Computed values

| crystal | symmetry | system | method | remark | result |
|---|---|---|---|---|---|
| La4PTe2Se | P2/m | on the lattice of La4PTe2S | DFT-PBEsol | - | density of states within about 0.2 eV of the Fermi level 0.453 states/eV per atom; shear modulus (Hill average) 36.89 GPa; Young's modulus (Hill average) 95.39 GPa; Poisson's ratio (Hill average) 0.293; longitudinal speed of sound in a polycrystal 4.366 km/s; transverse speed of sound in a polycrystal 2.363 km/s |
| Zn7SnS7Se | #156 | - | DFT (r2SCAN) | - | energy of formation -0.8 eV per atom |
| Fe2Pd3Ni3 | Pmmm | -1% biaxial strain in the (001) plane | vdW-DF | - | density of states within about 0.2 eV of the Fermi level 0.780 states/eV per atom; spin polarisation near the Fermi level -62.70 %; largest spin moment on one atom 3.110 μB |
| InIrTcTa | #131 | - | PET-OMAD-S (machine-learned potential) | without LO-TO splitting | top optical phonon 247 cm⁻¹ |
| NaClF6 | #166 | - | DFT (LDA) | doubtful | mean electron mass 1.33 electron masses |
| Cu2MoTaTi2 | #99 | - | DFT-PBEsol | - | volume 15 Å³ per atom |
| ScO2 | P42/mnm | - | RPA@r²SCAN | - | energy relative to the C2/m structure 423.8 meV/atom |
| δ′-dititanium nitride | - | under biaxial strain of +2.25% in the (110) plane, other dimensions fixed | DFT-PBEsol | - | density of states within about 0.2 eV of the Fermi level 0.415 states/eV per atom; energy relative to the unstrained cell 15.06 meV/atom; mean in-plane stress, positive in tension 8.522 GPa |
| CuCo | #164 | at 10 GPa | DFT-PBEsol | - | density of states within about 0.2 eV of the Fermi level 0.733 states/eV per atom; spin polarisation near the Fermi level -54.72 %; largest spin moment on one atom 1.581 μB |
| La3In4Ge2 | C2/m | - | hybrid DFT (HSE06) | - | density of states within about 0.2 eV of the Fermi level 0.301 states/eV per atom |
| Sn5S2SeTe2 | #166 | at 8 GPa | TM | - | volume 24 Å³ per atom |
| Hf2LaNaO6 | #146 | - | optB88-vdW | - | energy of formation -3.6 eV per atom |